With TASK, we obtain for a near-interfacial O_i defect in the a-Al2O3/single-layer MoS2 heterostructure (5.5 Å into the amorphous Al2O3 from interface 1, bonded to 2 Al + 1 O at charge +1, bonded to 3 Al at charge -2) (remark: one site in one model; the glass itself may hold the carrier; not converged with the cell's size; its depth differs with its charge; the same calculation in HSE06 missed its lab check) an ε(0/-2) − E_VBM (monolayer MoS2) of 0.59 eV. Calculations on a near-interfacial H_i defect in the a-SiO2/single-layer MoS2 heterostructure (0.4 Å into the monolayer MoS2 from interface 1, bonded to 1 O at charge +1, bonded to 1 S at charge -1) with HISS (remark: one site in one model; a metastable level in HSE06; the same calculation in HSE06 missed its lab check) yield an ε(0/-1) − E_VBM (monolayer MoS2) of 1.89 eV. Calculations on S at the O site near the interface of a-HfO2 on ML MoS2 (1.4 Å into the amorphous HfO2 from interface 2, at a site bonded to 4 Hf) with TASK (remark: one site in one model; includes a wider rearrangement of the stack; not converged with the cell's size; the same calculation in HSE06 missed its lab check) yield an ε(+2/0) − E_VBM (monolayer MoS2) of 1.33 eV.